When bis(ethylbenzene)molybdenum adsorbed on a full inhibitor layer of butanethiol (bound by BuSH → C4H9S* + ½ H2; 6.1 per nm²) on bare W(110) (1.48 nm² cell, gas at 10 Pa) is calculated with transition-state theory on optB88-vdW//r2SCAN+rVV10 (remark: not checked against measurements; a structure isn't fully relaxed; with estimated vibrations), the log10 θ_mol,eq (fractional, non-reactive) at 250 °C is -8.0. We ran transition-state theory on r2SCAN+rVV10 on the reaction Ru(chd)(CO)3 → RuC8H7O2* + H* + CO* (in which further bonds part too; Ru(chd)(CO)3 = tricarbonyl(1,3-cyclohexadiene)ruthenium) on bare copper(111) (at a gas pressure of 10 Pa, in a 0.88 nm² simulation cell) (remark: this method missed its lab check on sticking probabilities; a lower, reacted state exists; assumes that the H is carried off; other bonds change too) and found that its log10 of the net rate per site in s⁻¹ at 150 °C, ignoring competing reactions is 0.2, its log10 of the net rate per site in s⁻¹ at 250 °C, ignoring competing reactions is -0.2, its log10 of the net rate per site in s⁻¹ at 350 °C, ignoring competing reactions is -0.4 and its log10 of the net rate per site in s⁻¹ at 450 °C, ignoring competing reactions is -0.5. We ran r2SCAN+rVV10 on the reaction HfCp(NMe2)3 → Hf(C5H5)(NMe2)2* + NMe2* (HfCp(NMe2)3 = (cyclopentadienyl)tris(dimethylamido)hafnium) on clean c-TaN(100), distorted (1.54 nm² supercell) (remark: a structure isn't fully relaxed; the ideal slab's distortion is peculiar to this cell) and found that its Bader charge of the reacting Ta atom at the transition state is 1.81 e and its Bader charge of the reacting Hf atom at the transition state is 2.13 e. When the reaction C6H9* + H2O → BuCCH + OH* at a full inhibitor layer of 1-hexyne (bound by BuCCH → C6H9* + ½ H2; 6.3 per nm²) on bare ruthenium(0001) (1.57 nm² supercell) is calculated with r2SCAN+rVV10 (remark: this method missed its lab check on layers' densities and losses; a higher saddle may lie on the way; a lower path may exist), the activation energy from the adsorbed state is 1.51 eV and the saddle-point energy relative to the isolated reactants is 1.33 eV. When the reaction Ru(EtCp)(NC4H4) → Ru(EtCp)* + NC4H4* (Ru(EtCp)(NC4H4) = (ethylcyclopentadienyl)(pyrrolyl)ruthenium) at a full inhibitor layer of acetylacetone (enol) (bound by Hacac → C5H7O2* + ½ H2; 3.4 per nm²) on clean TiN(100) surface (1.78 nm² supercell) is calculated with optB88-vdW//r2SCAN+rVV10 (remark: not checked against measurements; a surface atom is drawn up, over an unknown barrier; from a constrained structure, not a true saddle; its electronic state is in doubt), the saddle-point energy relative to the isolated reactants is 5.83 eV, the activation energy from the adsorbed state is 6.56 eV and the change in transition-state energy due to the inhibitor (inhibited − uninhibited, most favorable site on each) is 6.43 eV. When the reaction F* + HfCl4 → Cl* + HfFCl3 at a full inhibitor layer of aniline (bound by aniline → aniline*; 0.9 per nm²) on amorphous Al2O3 with 7.2 F per nm² (1.11 nm² cell, gas at 10 Pa) is calculated with transition-state theory on rev-vdW-DF2//r2SCAN+rVV10 (remark: not checked against measurements; one patch of a glass that a learned potential made; the slab has a lower form; with estimated vibrations), the Arrhenius activation energy for reaction from the adsorbed state (250 °C) is 0.28 eV, the log10(k/s⁻¹) from the adsorbed state at 250 °C is 10.4 and the log10 of the reactive sticking coefficient at 250 °C is -0.1. When the reaction C6H6O3P* + H* → C6H6 + HO3P* at a full inhibitor layer of phenylphosphonic acid (bound by PhPO3H2 + OH* → PC6H5O3* + H* + H2O; 3.3 per nm²) on amorphous HfO2 film surface with an areal OH density of 6.7/nm² (1.19 nm² supercell) is calculated with transition-state theory on ωB97M-V//r2SCAN+rVV10 (remark: r2SCAN+rVV10 missed its lab check on layers' densities and losses; one patch of a glass that a learned potential made), the Arrhenius parameter E_a for the forward rate constant at 250 °C is 2.70 eV and the log10 of the forward reaction rate constant in s⁻¹, T = 250 °C is -12.9. We ran transition-state theory on r2SCAN+rVV10 on MoO2Cl2 adsorbed on a full inhibitor layer of (dimethylamino)dimethyl(octyl)silane (bound by SiMe2(nOct)(NMe2) + H* → SiC10H23* + C2H7N; 2.8 per nm²), less one molecule per cell, on amorphous SiO2 film surface with an areal OH density of 4.1/nm² (at a gas pressure of 10 Pa, in a 1.45 nm² simulation cell) (remark: not checked against measurements; one patch of a glass that a learned potential made; the reference layer relaxed to a lower form; the slab has a lower form; with estimated vibrations) and found that its log10 θ_mol,eq (fractional, non-reactive) at 400 °C is -9.5. When the reaction C4H9S* + H2O → BuSH + OH* at a full inhibitor layer of butanethiol (bound by BuSH → C4H9S* + ½ H2; 5.4 per nm²) on bare platinum(111) (at a gas pressure of 10 Pa, in a 1.67 nm² simulation cell) is calculated with transition-state theory on r2SCAN+rVV10 (remark: this method missed its lab check on layers' densities and losses; the loss may only thin the layer; the reference surface relaxed to a lower form), the log10 of the net rate per site in s⁻¹ at 150 °C, ignoring competing reactions is -18.1, the log10 of the net rate per site in s⁻¹ at 250 °C, ignoring competing reactions is -14.5, the log10 of the net rate per site in s⁻¹ at 350 °C, ignoring competing reactions is -12.0 and the log10 of the net rate per site in s⁻¹ at 450 °C, ignoring competing reactions is -10.2. When bis(acetylacetonato)dioxomolybdenum adsorbed on Cu2O(100) with 5.6 bridging OH per nm² (a model of copper's native oxide) (1.43 nm² cell) is calculated with rev-vdW-DF2//r2SCAN+rVV10 (remark: not checked against measurements; crowded by its periodic images), the adsorption energy of the intact molecule, negative when bound is -1.15 eV. We ran transition-state theory on rev-vdW-DF2//r2SCAN+rVV10 on MoO2Cl2 adsorbed on a full inhibitor layer of octylphosphonic acid (bound by OctPO3H2 → PC8H18O3* + ½ H2; 5.9 per nm²) on bare Mo(110) (1.54 nm² cell) (remark: not checked against measurements; with estimated vibrations) and found that its log10 of the rate coefficient for molecular desorption in s⁻¹ at 250 °C is 12.8. When the reaction Ru(chd)(CO)2* + H2 → RuH(CO)2(chd·H)* (and then RuC8H10O2 leaves to the gas) on Ru(chd)(CO)2*-decorated amorphous Ta2O5 (4.7 OH per nm²), made by Ru(chd)(CO)3 → Ru(chd)(CO)2* + CO (1.27 nm² supercell) is calculated with HSE06-D3(BJ)//r2SCAN+rVV10 (remark: not checked against measurements; one patch of a glass that a learned potential made; the precursor's own reaction is doubtful; the slab has a lower form), the E(adsorbed products) − E(separated reactants) is -0.63 eV, the reaction energy to the fully separated products, referenced to the separated reactants is 0.76 eV and the reaction energy for desorption of the gaseous product is 1.39 eV. We ran r2SCAN+rVV10 on the reaction O-H* + Mo(NtBu)2(NMe2)2 → O-Mo(NtBu)(NHtBu)(NMe2)2* (Mo(NtBu)2(NMe2)2 = bis(tert-butylimido)bis(dimethylamido)molybdenum) on wz-CoO(0001) with 5.7 bridging OH nm⁻², as a model of the native oxide on cobalt (1.40 nm² supercell) and found that its bond distance of the new H-N bond in the final state is 1.02 Å and its bond distance of the new Mo-O bond in the final state is 1.98 Å. We ran optB88-vdW//r2SCAN+rVV10 on the reaction Mo(PhEt)2 → Mo(PhEt)* + PhEt (Mo(PhEt)2 = bis(ethylbenzene)molybdenum) on AlN(0001) surface terminated by NH2 on three quarters of the top Al and by NH3 on the remaining quarter (1.00 nm² supercell) (remark: r2SCAN+rVV10 missed its lab check on barriers; a higher saddle may lie on the way; a lower path may exist; an unconfirmed saddle; the polar slab has an unscreened field) and found that its activation energy from the adsorbed state is 1.96 eV. We ran optB88-vdW//r2SCAN+rVV10 on the reaction C4H9S* → C4H9* + S* at a full inhibitor layer of butanethiol (bound by BuSH → C4H9S* + H*; 3.6 per nm²) on bare CoSi2(111), ending in a Si-Co-Si trilayer (1.10 nm² cell) (remark: r2SCAN+rVV10 missed its lab check on layers' densities and losses; the products may lie far above their lowest places) and found that its E_rxn, adsorbed final state is -0.81 eV. When the reaction RuCp2 → C10H9Ru* + H* (by C-H scission; RuCp2 = bis(cyclopentadienyl)ruthenium) on clean TiC(100) surface (1.21 nm² supercell) is calculated with RPBE//r2SCAN+rVV10 (remark: not checked against measurements), the E(adsorbed products) − E(separated reactants), with the surface annealed is 0.39 eV. When the reaction O-H* + HfCl4 → O-HfCl3* + HCl at a full inhibitor layer of (dimethylamino)trimethylsilane (bound by SiMe3(NMe2) + H* → SiC3H9* + C2H7N; 3.4 per nm²), less one molecule per cell, on OH/H-terminated Si(100)-(2×1) (one of each per dimer, all OH on the same side of the dimer row) (at a gas pressure of 10 Pa, in a 1.18 nm² simulation cell) is calculated with transition-state theory on HSE06-D3(BJ)//r2SCAN+rVV10 (remark: not checked against measurements; from a constrained structure, not a true saddle; with estimated vibrations), the Arrhenius activation energy for reaction from the adsorbed state (250 °C) is 1.06 eV, the log10(k/s⁻¹) from the adsorbed state at 250 °C is 2.9 and the log10 of the reactive sticking coefficient at 250 °C is -4.4. We ran transition-state theory on rev-vdW-DF2//r2SCAN+rVV10 on H2 adsorbed on amorphous MoO3 with 4.1 OH per nm² (a model of molybdenum's native oxide), carrying the product of Ru(PhEt)(Et-chd) → Ru(PhEt)* + Et-chd (at a gas pressure of 10 Pa, in a 1.46 nm² simulation cell) (remark: not checked against measurements; a structure isn't fully relaxed; includes a rearrangement of the surface; its electronic state is in doubt; one patch of a glass that a learned potential made; the precursor's own reaction is doubtful) and found that its log10 θ_mol,eq (fractional, non-reactive) at 250 °C is -11.1. When the reaction N-H* + Ru(EtCp)2 → N-Ru(EtCp)* + EtCpH (Ru(EtCp)2 = bis(ethylcyclopentadienyl)ruthenium) on Si-H/NH-terminated β-Si3N4(0001) (6.0 and 6.0 nm⁻², respectively) (1.50 nm² supercell) is calculated with r2SCAN+rVV10 (remark: this method missed its lab check on barriers), the activation energy from the adsorbed state is 3.08 eV and the saddle-point energy relative to the isolated reactants is 2.33 eV. We ran optB88-vdW//r2SCAN+rVV10 on the reaction Ru(chd)(CO)2* + H2 → RuH(CO)2(chd·H)* on hydroxylated monoclinic ZrO2(-111), with 4.5 bridging OH per nm², carrying the product of Ru(chd)(CO)3 → Ru(chd)(CO)2* + CO (1.33 nm² supercell) (remark: not checked against measurements; other bonds change too; the reference surface relaxed to a lower form; the saddle may be that of another motion) and found that its saddle-point energy relative to the isolated reactants is 0.77 eV. We ran transition-state theory on rev-vdW-DF2//r2SCAN+rVV10 on the reaction C2H3O2* + H2O → AcOH + OH* at a full inhibitor layer of acetic acid (bound by AcOH + OH* → C2H3O2* + H2O; 3.8 per nm²) on disordered RuO2 layer on Ru(0001), with 3.8 OH per nm² (a model of ruthenium's native oxide) (at a gas pressure of 10 Pa, in a 1.57 nm² simulation cell) (remark: r2SCAN+rVV10 missed its lab check on layers' densities and losses; a structure isn't fully relaxed; its electronic state is in doubt; one patch of a glass that a learned potential made; other bonds change too; with estimated vibrations) and found that its base-10 logarithm of the reverse rate coefficient in s⁻¹ at 250 °C is 12.3, its E_A (Arrhenius) for volatile product desorption at 250 °C is 0.79 eV and its log10 of the first-order rate constant for desorption of the gaseous product in s⁻¹ at 250 °C is 10.4.